First-principles data

compound, space group, functional, plasma frequency of the conduction electrons [eV]
Ca2MgPd2, Immm, "r²SCAN, from the optical spectrum", 5.12